First-principles data

We ran r2SCAN+rVV10 on orthorhombic TiSi3C4 [Pmm2, no. 25] and found that its enthalpy of formation is -0.26 eV atom⁻¹. When rhombohedral Al7PAs5Sb [R3m, no. 160] is calculated with DFT-PBEsol, the enthalpy of formation is -0.39 eV atom⁻¹. Experiment gives TeO3 (R-3c) a formation enthalpy of -348 kJ/mol, or -0.902 eV/atom (298 K). When TeO3 [Pnna] is calculated with MACE-MPA-0 (machine-learned potential), the enthalpy of formation is -1.01 eV atom⁻¹. We ran DFT-PBEsol on ZrVGe [I4/mmm] and found that its enthalpy of formation is -0.73 eV atom⁻¹.